Computed values

GGA-PBEsol predicts that ordered TiSi₀.₇₅Ge₀.₂₅ [Cmmm, no. 65] has a density of states within about 0.4 eV of the Fermi energy of 0.633 states/eV per atom.